Simulation summary

We ran r²SCAN+U on NaNiO2 [I-42d] and found that its density is 3.72 g/cm3 and its formation energy ΔEcp relative to the most competing phases is 169 meV per atom. In experiments on NaNiO2 (monoclinic low-temperature form, C2/m), the density is 4.72 g/cm³.

We ran r2SCAN on NaCa2Fe3O9 [P-3c1] and found that its density is 4.48 g/cm3, its formation energy ΔEcp relative to the most competing phases is 31 meV per atom, its crystal binding energy relative to isolated atoms is 4.97 eV per atom and its N(EF) is 0.09 per eV per atom.